Computed values

* short-circuited thin-film capacitor of (001)-oriented P4mm BaTiO3 contacted by the SrO planes of two SrRuO3(001) electrodes, t_FE = 21 cation layers, TiO2-terminated, cubic perovskite SrRuO3 strained to the FE lattice, sharp interfaces, single domain: r²SCAN+rVV10 (remark: not checked against measurements) min. principal electrode strain for lattice matching to the film (tensile > 0) 1.2 %, higher principal misfit strain in the electrode fitted to the film (+ tensile, − compressive) 1.2 %
* I atom loss from gaseous CBr2I2 to form CBr2I: CCSD(T)//ωB97X-D3(BJ) (remark: not checked against measurements) bond strength (BDE, 0 K) 1.62 eV
* 4H-SiC (P63mc), Pt on C's site, 4H polytype, quasi-cubic (k) C site, charge +2, no free-carrier scattering, 1e20 defects/cm³, averaged over directions: PBEsol (partly with r²SCAN force constants) + T-matrix and Boltzmann transport (remark: the same calculation in r2SCAN missed its lab check on dopants that give free carriers; the defect's scattering is probably a little low; from a small supercell, whose images affect the defect strongly) κ_lat at room temperature with the defect modeled as a pure force-constant perturbation 205 W/mK
* N at the fcc Ir Σ9 (114)[1-10] symmetric tilt GB, energetically preferred interstitial position, 1.25 nm² of boundary area per solute atom: r²SCAN (remark: this method missed its lab check) E_seg relative to an interstitial site in bulk Ir (negative if bound) -1.55 eV